Calculated properties

- bare Cu(100) slab, surface Cu atom (bonded to 8 Cu, and to Ru of the adsorbate; level with the adsorbate-free surface's top heavy atom; one of 3 alike) beside intact adsorbed Ru(EtCp)2, adsorbate coverage of 0.99 per nm²: r2SCAN ΔSCF on r2SCAN+rVV10 geometries (remark: its lab check passed, but had no case like this; partly dissociated, with a bond stretched by over 18%) Cu 2p3/2 binding energy (referenced to the Fermi level, calibrated to one measured line) 932.50 eV, ΔBE(Cu 2p3/2) vs. the substrate peak -0.30 eV, Cu 2p3/2 CLS in the initial-state approximation, relative to the substrate peak -0.40 eV, final-state term of ΔEB(Cu 2p3/2) relative to the substrate peak 0.10 eV